crystal & space group & method & result \\
\hline
Sc2TiSiO7 & Cm & rigid-ion Morse (force field) & max. Γ phonon freq. (computed cell) 1001 cm-1; energy of mixing ΔE$_{mix}$ (reference states: Sc$_2$Si$_2$O$_7$ and Sc$_2$Ti$_2$O$_7$, both in space group C2/m) 6.938 meV atom⁻¹ \\
VMo$_2$WS$_8$ & Pmm2 & vdW-DF-C09 & mean density of states in a window of roughly ±0.4 eV centred on E$_F$ 0.245 states/eV per atom \\